DFT results

According to r²SCAN+rVV10, the reaction benzotriazole → C6H4N3* + H* (by N-H scission) on a-HfO₂ with a surface OH coverage of 6.7 per nm² (surface cell area 1.19 nm²) (remark: one patch of a glass that a learned potential made) has a length of the new H-O bond in the product of 1.02 angstrom and a length of the new N-Hf bond in the product of 2.55 angstrom.

At the r²SCAN+rVV10 level, the reaction AcOH → OAc* + H* (by O-H scission; AcOH = acetic acid) on amorphous MoO3 with 4.1 OH per nm² (a model of molybdenum's native oxide) (1.46 nm² cell) (remark: one patch of a glass that a learned potential made) shows a length of the new H-O bond in the product of 1.02 angstrom and a length of the new O-Mo bond in the product of 1.95 angstrom.

According to r²SCAN+rVV10, the reaction Ru(dmbd)(CO)3 → C9H9O3Ru* + H* (by C-H scission; Ru(dmbd)(CO)3 = tricarbonyl(2,3-dimethylbutadiene)ruthenium) on wurtzite CoO(0001) with 5.7 bridging OH per nm² (a model of cobalt's native oxide) (1.40 nm² cell) has a length of the new H-O bond in the product of 0.96 angstrom and a length of the new C-Co bond in the product of 2.06 angstrom.

According to r²SCAN+rVV10, the reaction C3H9Si* + H2 → C3H10Si + H* at a full inhibitor layer of (dimethylamino)trimethylsilane (bound by SiMe3(NMe2) + H* → SiC3H9* + C2H7N; 0.7 per nm²) on methylated amorphous SiO₂ as a model for SiOCH, with 2.8 Si–CH₃ nm⁻² and 1.4 OH nm⁻² (surface cell area 1.45 nm²) (remark: one patch of a glass that a learned potential made; the slab may have a lower form) has a length of the new H-O bond in the product of 0.96 angstrom.

At the r²SCAN+rVV10 level, the reaction C5H13O2Si* + H2O → C5H14O3Si + H* at a full inhibitor layer of trimethoxy(propyl)silane (bound by Si(nPr)(OMe)3 + H* → SiC5H13O2* + CH4O; 2.0 per nm²) on a-TiO₂ with a surface OH coverage of 4.1 per nm² (surface cell area 1.46 nm²) (remark: one patch of a glass that a learned potential made; the reference surface relaxed to a lower form) shows a length of the new H-O bond in the product (shorter of two) of 0.97 Å and a length of the new H-O bond in the product (longer of two) of 0.98 Å.

At the r²SCAN+rVV10 level, the reaction pyridine → C5H4N* + H* (by C-H scission) on W native oxide, modeled as a-WO₃ with 4.1 OH/nm² (surface cell area 1.46 nm²) (remark: one patch of a glass that a learned potential made) shows a length of the new H-O bond in the product of 0.97 angstrom and a length of the new C-W bond in the product of 2.10 angstrom.

According to r²SCAN+rVV10, the reaction Hhfac → hfac* + H* (by O-H scission; Hhfac = hexafluoroacetylacetone (enol)) on a-Al₂O₃ with a surface OH coverage of 7.2 per nm² (surface cell area 1.11 nm²) (remark: one patch of a glass that a learned potential made; the path is probably at a poor site; the slab has a lower form) has a length of the new H-O bond in the product of 1.02 angstrom and a length of the new O-Al bond in the product of 2.03 angstrom.

At the r²SCAN+rVV10 level, the reaction O-H* + RuO4 → O* and (RuO4·H)* on Cu₂O(100) with bridging OH at an areal density of 5.6/nm², standing in for copper's native oxide (surface cell area 1.43 nm²) (remark: its electronic state is in doubt) shows a length of the new H-O bond in the product of 0.98 angstrom.

At the r²SCAN+rVV10 level, the reaction Ru(C5H5)* + H2 → RuH(C5H5)* + H* (with that H on an atom that held the fragment) on TiN(111), with a full layer of O in the places of the next N, and H on one O in three, carrying the product of O-H* + RuCp2 → O-Ru(C5H5)* + CpH (surface cell area 0.93 nm²) shows a length of the new H-O bond in the product of 1.05 angstrom and a length of the new Ru-H bond in the product of 1.65 angstrom.

According to r²SCAN+rVV10, the reaction aniline → NHPh* + H* (by N-H scission) on a-Ta₂O₅ with a surface OH coverage of 4.7 per nm² (surface cell area 1.27 nm²) (remark: one patch of a glass that a learned potential made; the slab has a lower form) has a length of the new H-O bond in the product of 0.96 angstrom and a length of the new N-Ta bond in the product of 2.04 angstrom.

At the r²SCAN+rVV10 level, the reaction N-H* + RuO4 → N-RuO3(OH)* on AlN(0001) fully covered by NH₂ and NH₃ in a 3:1 ratio, one per top Al site (surface cell area 1.00 nm²) (remark: the polar slab has an unscreened field) shows a length of the new H-O bond in the product of 1.02 angstrom and a length of the new Ru-N bond in the product of 2.05 angstrom.

At the r²SCAN+rVV10 level, the reaction O-H* + butanal → O-(butanal·H)* on hydroxylated monoclinic ZrO2(-111), with 4.5 bridging OH per nm² (1.33 nm² cell) shows a length of the new H-O bond in the product of 1.00 angstrom and a length of the new C-O bond in the product of 1.43 angstrom.

At the r²SCAN+rVV10 level, the reaction MoO2Br* + H2 → MoHOBr(OH)* on β-Si3N4(0001) with 6.0 OH and 6.0 NH per nm², carrying the product of O-H* + MoO2Br2 → O-MoO2Br* + HBr (1.50 nm² cell) (remark: the reference surface relaxed to a lower form; the slab has a lower form) shows a length of the new H-O bond in the product of 0.98 angstrom and a length of the new Mo-H bond in the product of 1.69 angstrom.

According to r²SCAN+rVV10, the reaction aniline → NHPh* + H* (by N-H scission) on clean RuO₂(110) (surface cell area 1.18 nm²) (remark: r2SCAN+rVV10's magnetism here may be an artefact) has a length of the new H-O bond in the product of 0.97 angstrom.

At the r²SCAN+rVV10 level, the reaction aniline → C6H6N* + H* (by C-H scission, with the H going to the surface's O) on W(110), with half a layer of O in threefold hollows (2×1) (1.13 nm² cell) shows a length of the new H-O bond in the product of 0.97 angstrom.